Hf5Co4Zn (P4/mmm, tetragonal) was studied in MACE-MPA-0 (machine-learned potential) (remark: without LO-TO splitting), where its ω_max(Γ) equals 165 cm^-1. Within HSE06 hybrid DFT, ZnAlGaSe4 (Imma, orthorhombic) is found to have a formation energy from the elements of -0.8 eV atom⁻¹. Within r2SCAN meta-GGA, AgGaTe2 (I-42d, tetragonal) is found to have a B0 of 47 GPa. In experiments on AgGaTe2 (I-42d), the bulk modulus is 35.7 GPa (chalcopyrite). An Ag atom occupying a Rh lattice site (AgRh) in RhAl5 (I4/mcm, tetragonal) (12.5% Ag doping) was studied in MS-B86bl, where its DOS within ~0.4 eV of EF equals 0.307 states/eV per atom. Within HSE06 hybrid DFT, PdNiAu6(1 0 0) (I4/mmm, tetragonal) (6.0 Å thick layer) (remark: doubtful) is found to have a WF of 5.0 eV. The (100) surface of Co3Pd (I4/mmm) (7.2 Å film) was studied in DFT (PBEsol), where its WF equals 4.8 eV. YInSn (P3m1, trigonal) was studied in r2SCAN meta-GGA, where its volume per atom equals 27 Å3/atom. Within r2SCAN meta-GGA, a neutral H interstitial (H_i) in MoZnInF6 (P312, trigonal) (periodic cell with 27 atoms) (remark: doubtful) is found to have a calculated widest gap in the density of states around EF of 1.794 eV. Within r2SCAN meta-GGA, an In atom occupying a Ge lattice site (InGe) (4-fold site) in Sc2Ni4GaGe3 (P-4m2, tetragonal) (substituted fraction x = 1/12) is found to have an a of 3.874 Å, a unit-cell edge length c of 9.941 Å, a mean dopant–neighbour distance over the 4 closest atoms of 2.525 Å and a change in cell volume per atom of 1.331 %. Ti2Cr2C3(0 0 1) (C2/m, monoclinic) (9.6 Å thick layer) was studied in r2SCAN meta-GGA, where its magnetic moment equals 0.4 μ_B/atom. A neutral Fe vacancy in BaMnFeAs2 (I-4m2) (25-atom cell) was studied in PBEsol+DMFT, where its largest long-lived d-shell local moment in the paramagnetic state equals 3.457 μ_B and its largest instantaneous d-shell magnetic moment equals 3.642 μ_B. InGaS2(0 0 1) (C2/c, monoclinic) (11.9 Å thick layer) was studied in DFT-LDA (remark: doubtful: it includes the strain energy of another functional's geometry), where its E_surf equals 0.5 J/m². TaNb2Ge6 (C222, orthorhombic) was studied in HSE06 hybrid DFT, where its DOS within ~0.4 eV of EF equals 0.276 states/eV per atom. Within DFT-LDA, ScPdIn2(0 0 1) (Cmcm, orthorhombic) (3.6 Å thick layer) is found to have a WF of 3.8 eV. Within r2SCAN meta-GGA, a Si atom occupying an In lattice site (SiIn) (site 3 of 6) in In3N2P (P3m1, trigonal) (substituted fraction x = 1/18) is found to have a DOS within ~0.4 eV of EF of 0.060 states/eV per atom. A Ti atom occupying an In lattice site (TiIn) in α′-Ag3In (Pm-3m, cubic) (substituted fraction x = 1/8) was studied in DFT-LDA (remark: doubtful: it includes the strain energy of another functional's geometry), where its substitution energy E_sub equals 0.5 eV. Ba4Cu8Te3Se5 (Pm, monoclinic) was studied in DFT (PBEsol), where its me* equals 0.17 m_e. Within PET-OMAD-S (machine-learned potential), PbZnCd2SSe3 (Pm, monoclinic) (remark: doubtful: the cell and its end members may not have kept one structure) is found to have a ΔH_mix relative to PbCd3SSe3 (Pmm2) and PbZn3SSe3 (Pmm2) of -0.363 meV/atom. LaPtPdAl2(1 0 0) (P4/nmm, tetragonal) (8.7 Å thick layer) was studied in optB88-vdW, where its DOS within ~0.2 eV of EF equals 0.715 states/eV per atom. Within BEEF-vdW, HfZr3CN3(1 1 0) (P4mm, tetragonal) (11.4 Å thick layer) (remark: doubtful) is found to have a DOS within ~0.2 eV of EF of 0.369 states/eV per atom. PdNi2B (Cmcm, orthorhombic) was studied in r2SCAN meta-GGA, where its DOS within ~0.2 eV of EF equals 0.595 states/eV per atom. Within r²SCAN+rVV10, a vanadium atom occupying a Ru lattice site in Ba2LaRuO6 (R-3, rhombohedral) (substituted fraction x = 1/4) (remark: not the ground state) is found to have a calculated widest gap in the density of states around EF of 1.042 eV and a calculated energy of the lowest unoccupied state relative to the highest occupied state of 1.042 eV. A (11-20) film of BaCdOS (about 8 Å thick (on the ordered crystal's own axes), with Pb for the outermost Ba) was studied in HISS+SOC, where its ionization potential equals 6.5 eV. Within rVV10, a neutral S-on-Te antisite (next to 3 W) in WVS3Te (P3m1) (36-atom cell, from the pure elements) is found to have a defect formation energy of -1.8 eV.